Simulation summary

Fe3PtPdNi3 [P4mm, No. 99], Co_Pd defect, 1 of 4 replaced by GGA-PBEsol => DOS within ~0.4 eV of EF 1.002 states/eV per atom, spin polarisation near the Fermi level -38.87 %, total magnetic moment per cell 44.64 μ_B, maximum local spin moment 2.873 μ_B
NaHF2 [Pnnm], Hg substituting for Na, 1 in 8 by MACE-MPA-0+D3(BJ) (machine-learned potential) => substitution energy 4.6 eV
MgZr2N [R3m, No. 160], (11-20) surface plane, film thickness 6.5 Å by PET-MAD-S 1.6 (machine-learned potential) => E_surf 1.7 J m⁻²
Ga2Al3P3Sb2 [Cm], Mg substituting for Ga (site 1 of 2), 1 in 6 by SevenNet-0+D3(BJ) (machine-learned potential) => substitution energy -0.3 eV
Hf4CoBi2 [C2/c], Ir substituting for Co, 1 in 4 by GGA-PBEsol => DOS within ~0.4 eV of EF 0.738 states/eV per atom
Cd3HgS3Se [Cm, No. 8], (0 1 0) surface plane, film thickness 6.3 Å by GGA-PBEsol => E_surf 0.3 J m⁻²
NbRuRhAl [P4mm, No. 99] by vdW-DF3-opt2 => DOS within ~0.2 eV of EF 0.656 states/eV per atom, average Fermi velocity 4.039 10⁵ m/s
Ti4VBi2 [I4/mcm, No. 140], (1 0 0) surface plane, film thickness 10.4 Å by HSE06 => DOS within ~0.2 eV of EF 0.620 states/eV per atom
SrPbTe2 [P-31m] by r²SCAN => Debye characteristic temperature from elastic data 177.5 K
Pb3Cd2S5 [C2/m, No. 12] by r²SCAN => me* 0.32 m_0
Li2PdTeO6 [R3, No. 146], Te_i^0 defect, 40-atom supercell, referenced to the pure elements by r²SCAN => formation energy 2.1 eV
BaSr2Mg [P4mm, No. 99] by r²SCAN+SOC => DOS within ~0.4 eV of EF 1.130 states/eV per atom
Ge2SbS3 [P-1, No. 2], Se_Sb defect, 1 of 6 replaced by mBEEF => DOS within ~0.4 eV of EF 0.173 states/eV per atom
Ag6ZnSn2 [Immm, No. 71], v_Ag^0 defect (10-fold site), 27-atom supercell by GGA-PBEsol => DOS within ~0.4 eV of EF 0.349 states/eV per atom
SiO2 [Ama2, No. 40], S_O defect (site 1 of 3), 1 of 32 replaced by GGA-PBEsol => computed widest band gap in the vicinity of the Fermi level 4.788 eV, computed energy of the lowest unoccupied state relative to the highest occupied state 4.788 eV; vs expt.: undoped SiO2 (hexagonal, P3121): band gap 8.9 eV (direct)
Ba7Al13 [P-3m1, No. 164], Ga_Al defect (6-fold site), 1 of 26 replaced by LDA (remark: doubtful: it includes the strain energy of another functional's geometry) => substitution energy -0.3 eV
MoCoNi [P3m1], (11-20) surface, 3.9 Å film by EAM (force field) => E_surf 2.1 J m⁻²
NbCuAl [I4mm, No. 107], (1 0 0) surface plane, film thickness 8.6 Å by GGA-PBEsol => DOS within ~0.2 eV of EF 0.367 states/eV per atom
K4ZnSb2 [R-3m, No. 166] by HISS+SOC => computed VBM–CBM gap 1.5 eV
NbMoCo5Pt [P1] by PET-OMat-S (machine-learned potential) => Hill shear modulus 117.7 GPa, Young's modulus (Voigt–Reuss–Hill average) 300.6 GPa, Γ-point frequency of the computational cell's topmost phonon branch 277.5 1/cm, Voigt-Reuss-Hill Poisson ratio ν_VRH 0.277, polycrystalline longitudinal sound velocity 5.819 km/s, S-wave velocity of the polycrystalline material 3.232 km/s
PtAs [P63/mmc], (10-10) surface, 13.4 Å film by r²SCAN+D3(BJ) => DOS within ~0.2 eV of EF 0.466 states/eV per atom
K2ZrTaO6 [Fm-3m, No. 225], Nb_Zr defect, 1 of 4 replaced by r²SCAN => DOS within ~0.4 eV of EF 0.411 states/eV per atom
YHf2Rh3 [P4/mmm], (101) surface, 9.2 Å film by r²SCAN => vacuum work function 3.6 eV
Cu2CdGeSTe3 [Cm, No. 8], I_Te defect (site 1 of 2), 1 of 12 replaced by GGA-PBEsol => substitution energy 0.2 eV